DFT results

compound & space group & case & theory & remark & result \\
\hline
Zr3Nb2Ga3 & P63/mcm & (10-10) surface & r²SCAN & - & adsorption energy of H by r2SCAN -1.34 eV; adsorption energy of OH by r2SCAN -2.689 eV; adsorption energy of H less that of OH by r2SCAN 1.35 eV \\
Ni$_{2}$ZrGe & #194 & (10-12) facet & r²SCAN & - & adsorption energy of H by r2SCAN -0.883 eV; adsorption energy of CO by r2SCAN -2.32 eV; adsorption energy of H less that of CO by r2SCAN 1.44 eV \\
AgCu$_{2}$PSe$_{4}$ & #121 & (0 0 1) facet & r²SCAN & - & adsorption energy of H by r2SCAN 0.26 eV; adsorption energy of Cl by r2SCAN 0.02 eV; adsorption energy of H less that of Cl by r2SCAN 0.23 eV \\
TmPd15In4 & P4/mmm & (115) surface & r²SCAN & - & adsorption energy of H by r2SCAN -0.87 eV; adsorption energy of O by r2SCAN 0.20 eV; adsorption energy of H less that of O by r2SCAN -1.07 eV \\
Nb$_{2}$CrB$_{2}$ & #127 & (2 0 1) facet & r²SCAN & - & adsorption energy of H by r2SCAN -1.09 eV; adsorption energy of OH by r2SCAN -2.137 eV; adsorption energy of H less that of OH by r2SCAN 1.04 eV \\
Zr3Sb & I-4 & (110) surface & r²SCAN & - & adsorption energy of H by r2SCAN -1.26 eV \\
Pd$_{3}$Ge$_{2}$ & #63 & (1 3 0) facet & r²SCAN & - & adsorption energy of H by r2SCAN -0.17 eV \\
Mn$_{6}$Si$_{2}$B & #189 & (10-10) facet & r²SCAN & - & adsorption energy of H by r2SCAN -0.84 eV; adsorption energy of N by r2SCAN -0.95 eV; adsorption energy of H less that of N by r2SCAN 0.11 eV \\
Y4Sn2C & I4/mmm & (001) surface & r²SCAN & - & adsorption energy of H by r2SCAN 0.383 eV; adsorption energy of CO by r2SCAN -0.77 eV; adsorption energy of H less that of CO by r2SCAN 1.15 eV \\
ErTiSb & I4/mmm & (001) surface & r²SCAN & - & adsorption energy of H by r2SCAN -0.37 eV \\
Cu$_{3}$Si & #194 & - & r²SCAN & −0.05 eV on another face & adsorption energy of H by r2SCAN -0.268 eV \\
FeB-type ZrGe & - & (2 1 0) facet & r²SCAN & - & adsorption energy of H by r2SCAN -0.11 eV \\
Ti5Hg3 & P4/mmm & (001) surface & r²SCAN & - & adsorption energy of H by r2SCAN -0.90 eV \\
Zr$_{3}$AlN & #63 & (1 3 0) facet & r²SCAN & - & adsorption energy of H by r2SCAN -1.323 eV \\
TiAuAl & #194 & (0001) facet & r²SCAN & - & adsorption energy of H by r2SCAN -0.05 eV; adsorption energy of CO by r2SCAN -2.07 eV; adsorption energy of H less that of CO by r2SCAN 2.02 eV \\
TbLu & #187 & (0001) facet & r²SCAN & - & adsorption energy of H by r2SCAN -1.149 eV; adsorption energy of CO by r2SCAN -3.25 eV; adsorption energy of H less that of CO by r2SCAN 2.10 eV \\
Ir$_{2}$ZrIn & #139 & (1 1 2) facet & r²SCAN & - & adsorption energy of H by r2SCAN -0.775 eV \\
Ag$_{2}$Ga & #189 & (11-21) facet & r²SCAN & - & adsorption energy of H by r2SCAN 0.219 eV; adsorption energy of CO by r2SCAN -0.30 eV; adsorption energy of H less that of CO by r2SCAN 0.52 eV \\
Ba$_{6}$Au$_{3}$Sb & #11 & (2 0 -1) facet & r²SCAN & - & adsorption energy of H by r2SCAN -0.61 eV; adsorption energy of S by r2SCAN -3.10 eV; adsorption energy of H less that of S by r2SCAN 2.49 eV \\
NiPdSi & #189 & (11-21) facet & r²SCAN & - & adsorption energy of H by r2SCAN -0.74 eV; adsorption energy of S by r2SCAN -1.72 eV; adsorption energy of H less that of S by r2SCAN 0.98 eV \\
CoP & Pnma & (011) surface & r²SCAN & - & adsorption energy of H by r2SCAN -0.20 eV; adsorption energy of O by r2SCAN 0.18 eV; adsorption energy of H less that of O by r2SCAN -0.38 eV \\
Ba$_{2}$Pd$_{3}$ & #63 & (0 1 0) facet & r²SCAN & - & adsorption energy of H by r2SCAN -0.52 eV; adsorption energy of O by r2SCAN -0.40 eV; adsorption energy of H less that of O by r2SCAN -0.13 eV \\
Zr$_{5}$Ge$_{4}$ & #92 & (1 1 0) facet & r²SCAN & - & adsorption energy of H by r2SCAN -1.32 eV \\
Ti$_{2}$SiN & #194 & (10-10) facet & r²SCAN & - & adsorption energy of H by r2SCAN -0.205 eV \\
CrTiSe$_{4}$ & #10 & (0 0 1) facet & r²SCAN & - & adsorption energy of H by r2SCAN 0.05 eV \\
HfRh$_{6}$SiP$_{3}$ & #174 & - & r²SCAN & −0.98 eV on another face & adsorption energy of H by r2SCAN -0.233 eV \\
Ho$_{3}$IrGe$_{3}$ & #12 & (2 0 -1) facet & r²SCAN & - & adsorption energy of H by r2SCAN -0.582 eV; adsorption energy of CO by r2SCAN -1.67 eV; adsorption energy of H less that of CO by r2SCAN 1.09 eV \\
Zr5Al3N & P63/mcm & (10-10) surface & r²SCAN & - & adsorption energy of H by r2SCAN -0.891 eV \\
Pd$_{7}$Ge & #225 & (1 1 1) facet & r²SCAN & - & adsorption energy of H by r2SCAN -0.66 eV; adsorption energy of CO by r2SCAN -2.101 eV; adsorption energy of H less that of CO by r2SCAN 1.44 eV \\
Hg7In5 & C2/m & - & r²SCAN & - & adsorption energy of H by r2SCAN 0.55 eV \\
Pb$_{3}$Mo$_{15}$Se$_{19}$ & #11 & (1 0 -1) facet & r²SCAN & - & adsorption energy of H by r2SCAN 0.18 eV \\
Ba$_{3}$Pt$_{2}$Zn & #62 & (1 0 1) facet & r²SCAN & - & adsorption energy of H by r2SCAN -0.46 eV; adsorption energy of CO by r2SCAN -1.739 eV; adsorption energy of H less that of CO by r2SCAN 1.27 eV \\